Q: What does PBE0-D3(BJ)//ωB97X-D3(BJ) give for the gas-phase reaction MoCl5 + SiH(OSiH3)3 → MoHCl4 + SiCl(OSiH3)3 (second reactant: a molecular model of a hydride; surface modeled: silica) (remark: not checked against measurements)?
A: The reaction enthalpy at 298 K is -47.1 kJ/mol.

Q: What does ωB97M-V/SMD//B3LYP-D4 give for NH$_{3}$-assisted hydrolysis of the Si–Ge bond in the SiGe cluster model Si(GeH$_{3}$)(OH)$_{2}$-GeH$_{3}$ in aqueous solution (3 further explicit waters, etchant at 1 mol/L, associative path) (remark: this method missed its lab check)?
A: The electronic energy of the product complex relative to the separated reactants is -135.8 kJ/mol.